First-principles data

With LDA, we obtain for substitutional Li on the Ag site (next to 2 Ag and 10 Au) in Ag3 Au13 in Amm2, #38 (on 1 of 6 sublattice sites) (remark: doubtful) a density of states within about 0.4 eV of the Fermi level of 0.268 states/eV per atom.